First-principles data

According to r²SCAN, Ag3SbO4 [P-43n] (+1% uniaxial strain along [110]) has a density of 6.854 g/cm³, a mean distance to the nearest neighbour of 2.069 Å, a shortest distance from Sb to its first shell of neighbours of 1.896 Å, a longest distance from Sb to its first shell of neighbours of 1.899 Å and a mean transverse strain of -0.450 %.
According to r²SCAN, La4Zn [I4/mmm] has a density of states within about 0.4 eV of the Fermi level of 1.311 states/eV per atom and a highest zone-centre vibration of the computed cell of 131.3 cm⁻¹.
According to TM, Zr3Ti3AgIn [R3] has an energy of formation of -0.09 eV per atom.
At the r²SCAN+D3(BJ) level, rhombohedral Bi2Te3 [R-3m] (-2.4% uniaxial strain along [1-100]) shows a lowest optical phonon at the zone centre (negative if imaginary) of 38.55 cm⁻¹.
At the r²SCAN level, stannite Cu2CdSnTe4 (+2.25% uniaxial strain along [100], other dimensions held) (remark: doubtful: the gap is so narrow that the bands may be crossed or inverted) shows a calculated smallest direct gap of 0.077 eV.
At the PET-OMAD-S (machine-learned potential) level, CdZn6Se7 [R3m] shows a shear modulus (Hill average) of 25.50 GPa, a Young's modulus (Hill average) of 67.04 GPa, an elastic constant C11 of 99.74 GPa, an elastic constant C12 of 42.62 GPa, an elastic constant C13 of 36.57 GPa and an elastic constant C33 of 111.2 GPa.
According to PET-OMat-S (machine-learned potential), Hf2ZrTiN4 [P4mm] has an energy of formation of -1.78 eV per atom.
According to LDA, Pb3GeSe4 [R-3m] (remark: doubtful: it includes the strain energy of another functional's geometry) has an energy of formation of -0.50 eV per atom.